Q: What does r2SCAN on HSE06 geometries give for the As$_{Si}$-Cl$_{C}$ complex in 4H-silicon carbide (4H polytype, charge +1, spin 1/2, on the hexagonal site of C and the hexagonal site of Si, about Cs symmetry, nucleus: C with 4 Si at 1.88 to 1.89 Å, 4.4 Å from the atom with the most spin) (remark: in a test radical the isotropic part was over 25% off the all-electron value)?
A: The isotropic ¹³C hyperfine coupling constant is 23.1 MHz and the anisotropic ¹³C HFC A$_{aniso}$ (A∥ = A$_{iso}$ + 2A_aniso) is 1.40 MHz.

Q: What does DD-PBE0 on HSE06 geometries give for Ti on C's site in C (Fd-3m) (charge +1, spin 1/2, about C1 symmetry, nucleus: C with 4 C at 1.52 to 1.55 Å, 3.91 Å from the atom with the most spin)?
A: The isotropic ¹³C hyperfine coupling constant is 3.89 MHz, the anisotropic ¹³C HFC A$_{aniso}$ (A∥ = A$_{iso}$ + 2A_aniso) is 2.77 MHz and the atomic spin population (Voronoi partitioning) is 0.017 electrons.